Calculated properties

A neutral Y interstitial in La6YS8 [I4/mmm] (30-atom cell) was studied in TM, where its near-Fermi-level density of states (DOS, window half-width ≈ 0.4 eV) equals 0.498 states/eV per atom.

Within r²SCAN, a neutral Vac(Br) center in La₅Sb₃Br [No. 193] (36-atom cell, from the pure elements) is found to have an E_form of 3.53 eV.

the SrAuZnSi₂ (100) surface [No. 119] (8.5 Å film) was studied in GGA-PBEsol, where its surface energy equals 1.03 J/m².

Within r²SCAN, Pt₅Ag₃ [No. 12] is found to have a near-Fermi-level density of states (DOS, window half-width ≈ 0.4 eV) of 0.851 states/eV per atom.

A neutral Vac(Sr) center in SrCuCrS₃ [No. 11] (24-atom cell, from the pure elements) was studied in r²SCAN, where its E_form equals 5.03 eV.

Within PET-OMat-S (machine-learned potential), TiNb₃Si₂ [No. 42] is found to have a volume per atom of 16.3 Å³/atom.

Within rVV10, a neutral Te interstitial in WMoS2Te2 [P-3m1] (48-atom cell, from the pure elements) is found to have an E_form of 2.79 eV.

Within r²SCAN, a neutral Cᵢ center in MoRh₇ [No. 225] (32-atom cell) is found to have a largest host-atom relaxation distance of 0.132 Å.

the RuPt₃ (110) surface [No. 123] (7.7 Å film) was studied in PET-MAD-S 1.6 (machine-learned potential), where its surface energy equals 2.20 J/m².

Within GGA-PBEsol, CuLi₄ [No. 87] is found to have a volume per atom of 15.5 Å³/atom.

Within GGA-PBEsol, Ni substituting for Al in V6MoAl [Amm2] (1 in 4) is found to have a near-Fermi-level density of states (DOS, window half-width ≈ 0.4 eV) of 1.099 states/eV per atom.

Within GGA-PBEsol, a Na(Sr) center in SrIrGe₂ [No. 15] (1 in 8) is found to have a near-Fermi-level density of states (DOS, window half-width ≈ 0.4 eV) of 0.470 states/eV per atom.

Within GGA-PBEsol, NdCo2P2 [I4/mmm] is found to have a formation energy per atom of -1.09 eV per atom.

Within r2SCAN+SOC, the PtCu₃ (100) surface [No. 139] (7.4 Å film) is found to have a calculated Eg of 0.00 eV. Measurements on bulk PtCu3 (disordered fcc (A1), Fm-3m) find a band gap of 0 eV (metallic, no gap).

Within GGA-PBEsol, the ZrNb₂CN₂ (101̄0) surface [No. 164] (8.2 Å film) is found to have a surface energy of 2.68 J/m².

Within r2SCAN+rVV10, a Ta(V) center in NaZr₂VF₁₁ [No. 12] (1 in 4) is found to have a total spin moment ms of the cell of 6 μB and a highest spin magnetic moment among all atomic sites of 2.426 μB.

Within GGA-PBEsol, BaMgAsH [P3m1] is found to have a volume per atom of 21.4 Å³/atom.

Within GGA-PBEsol, a neutral Vac(Te) center (site 2 of 4) in Cd₄ZnSTe₄ [No. 8] (30-atom cell) is found to have a calculated widest band gap in the vicinity of the Fermi level of 1.052 eV and a calculated energy of the lowest unoccupied state relative to the highest occupied state of 1.052 eV.

Within r2SCAN+SOC, the Zr₆CuAs₂ (101̄0) surface [No. 189] (6.4 Å film) is found to have a vacuum work function of 3.67 eV.

A neutral Ga-on-La antisite (6-fold site) in La5Ga2Sn [I4/mcm] (32-atom cell, from the pure elements) was studied in r2SCAN+SOC (remark: doubtful: it includes the strain energy of another functional's geometry), where its E_form equals 0.08 eV.

Within r2SCAN+SOC, a neutral Ti(Hf) center in HfTi₂N₃ [No. 129] (48-atom cell, from the pure elements) (remark: doubtful: it includes the strain energy of another functional's geometry) is found to have an E_form of -0.24 eV.

Within WC, a Pt(Co) center (next to 7 Si and 1 V) in VCo₂Si₃ [No. 160] (1 in 8) is found to have a near-Fermi-level density of states (DOS, window half-width ≈ 0.4 eV) of 0.359 states/eV per atom.

Within r²SCAN, a neutral Zr(Al) center in ZrCr₂Al₄ [No. 139] (28-atom cell) is found to have an average outward relaxation of the first-neighbor shell around the defect of 0.058 Å and a largest host-atom relaxation distance of 0.162 Å.

Within r2SCAN+D3(BJ), a neutral Vac(Te) center (site 3 of 5) in Zr₂Pd₃Te₁₀ [No. 2] (30-atom cell, from the pure elements) (remark: doubtful: it includes the strain energy of another functional's geometry) is found to have an E_form of 0.29 eV.